DFT results

With r2SCAN+rVV10, we obtain for polar orthorhombic (Pca21) HfO2 with Sr on 3.12% of the cation sites and compensating vacancies on 1.56% of the O sites ((001) film at -2% biaxial strain, one quasi-random Hf31SrO63 cell, single domain, axis 1 the long one and 3 along the polarization as counted from fluorite) (remark: not checked against measurements) a clamped-film piezoelectric coefficient d33,f along the film normal of -2.14 pm/V. Calculations on the polar Pca2₁ phase of Hf0.5Zr0.5O2 with 12.5 cat.% Ga and compensating vacancies on 3.12% of O sites (ε_biax = 0%, (001) film, one Hf14Zr14Ga4O62 SQS, monodomain, axes: 1 long, 3 along P (P = 0 in fluorite)) with PBEsol (remark: not checked against measurements) yield a clamped-film piezoelectric coefficient d33,f along the film normal of -3.56 pm/V. With PBEsol, we obtain for wurtzite-structure AlN with 16.7% of its cation sites occupied by In (single-domain (0001) epitaxial film, +2% biaxial strain, alloy modeled by one Al40In8N48 SQS) (remark: the same calculation in r2SCAN+rVV10 missed its lab check) a clamped-film piezoelectric coefficient d33,f along the film normal of 6.18 pm/V. Calculations on the polar Pca2₁ phase of ZrO2 with 6.25 cat.% Y and compensating vacancies on 1.56% of O sites (ε_biax = -3%, (001) film, one Zr30Y2O63 SQS, monodomain, axes: 1 long, 3 along P (P = 0 in fluorite)) with r2SCAN+rVV10 (remark: not checked against measurements; functionals disagree widely) yield a clamped-film piezoelectric coefficient d33,f along the film normal of -1.58 pm/V. Calculations on polar orthorhombic (Pca2_1) HfO2, Si on 6.25% of cation sites, dopants filling adjacent cation planes in turn, planes normal to the polar phase's c axis (no applied stress, Hf30Si2O64 model cell, single-domain crystal, axis convention: 1 the longest axis, 3 parallel to P on the fluorite-referenced branch) with r2SCAN+rVV10 (remark: not checked against measurements) yield an effective piezoelectric coefficient d33,f of a clamped film along c of -3.46 pm/V. With r2SCAN+rVV10, we obtain for wurtzite GaN with In on 16.7% of the cation sites ((0001) film at +3% biaxial strain, one quasi-random Ga40In8N48 cell, single domain) (remark: this method missed its lab check) a clamped-film piezoelectric coefficient d33,f along the film normal of 4.26 pm/V. With HSE06, we obtain for wurtzite-structure GaN with 58.3% of its cation sites occupied by Sc (no applied stress, one SQS realization with cell contents Sc28Ga20N48, uniformly poled (one domain)) (remark: the same calculation in r2SCAN+rVV10 missed its lab check) an effective piezoelectric coefficient d33,f of a clamped film along c of 32.69 pm/V. Calculations on the polar Pca2₁ phase of Hf0.5Zr0.5O2 with 3.12 cat.% Mg and compensating vacancies on 1.56% of O sites (ε_biax = -1%, (001) film, one Zr16Hf15MgO63 SQS, monodomain, axes: 1 long, 3 along P (P = 0 in fluorite)) with r²SCAN (remark: not checked against measurements) yield a clamped-film piezoelectric coefficient d33,f along the film normal of -2.09 pm/V. Calculations on the polar Pca2₁ phase of ZrO2 with 3.12 cat.% Sr and compensating vacancies on 1.56% of O sites (ε_biax = -3%, (111) film, one Zr31SrO63 SQS, monodomain, axes: 1 long, 3 along P (P = 0 in fluorite)) with r²SCAN (remark: not checked against measurements) yield a clamped-film piezoelectric coefficient d33,f along the film normal of -7.16 pm/V. With HSE06, we obtain for wz-ZnO with La and compensating vacancies on 12.5% and 6.25% of the cation lattice sites, respectively (no applied stress, one SQS realization with cell contents Zn39La6O48, uniformly poled (one domain)) (remark: the same calculation in r2SCAN+rVV10 missed its lab check) an effective piezoelectric coefficient d33,f of a clamped film along c of 6.63 pm/V. Calculations on polar orthorhombic (Pca21) ZrO2 with Ti on 12.5% of the cation sites ((111) film at -2% biaxial strain, one quasi-random Zr28Ti4O64 cell, single domain, axis 1 the long one and 3 along the polarization as counted from fluorite) with r²SCAN (remark: not checked against measurements) yield a clamped-film piezoelectric coefficient d33,f along the film normal of -5.62 pm/V. With r²SCAN, we obtain for wz-Al0.75Sc0.25N with Zr and compensating vacancies on 6.25% and 2.08% of the cation lattice sites, respectively (single-domain (0001) epitaxial film, +3% biaxial strain, alloy modeled by one Al32Sc12Zr3N48 SQS) (remark: the same calculation in r2SCAN+rVV10 missed its lab check; functionals disagree widely) a clamped-film piezoelectric coefficient d33,f along the film normal of 25.95 pm/V. Calculations on wurtzite-structure GaN with 33.3% of its cation sites occupied by Y (single-domain (0001) epitaxial film, +2% biaxial strain, alloy modeled by one Ga32Y16N48 SQS) with PBEsol (remark: the same calculation in r2SCAN+rVV10 missed its lab check) yield a clamped-film piezoelectric coefficient d33,f along the film normal of 11.91 pm/V. With r²SCAN, we obtain for the polar Pca2₁ phase of Hf0.5Zr0.5O2 with 6.25 cat.% Ca and compensating vacancies on 3.12% of O sites (ε_biax = -2%, (111) film, one Hf15Zr15Ca2O62 SQS, monodomain, axes: 1 long, 3 along P (P = 0 in fluorite)) (remark: not checked against measurements) a clamped-film piezoelectric coefficient d33,f along the film normal of -5.83 pm/V. Calculations on wurtzite-structure AlN with 33.3% of its cation sites occupied by Y (single-domain (0001) epitaxial film, +1% biaxial strain, alloy modeled by one Al32Y16N48 SQS) with LDA (remark: the same calculation in r2SCAN+rVV10 missed its lab check) yield a clamped-film piezoelectric coefficient d33,f along the film normal of 11.92 pm/V. With LDA, we obtain for the polar Pca2₁ phase of Hf0.5Zr0.5O2 with 18.8 cat.% Cr and compensating vacancies on 4.69% of O sites (mechanically free, single Hf13Zr13Cr6O61 SQS, monodomain, long axis as 1, polarization as 3, sign of P taken from the fluorite reference) (remark: not checked against measurements) an effective piezoelectric coefficient d33,f of a clamped film along c of -5.44 pm/V.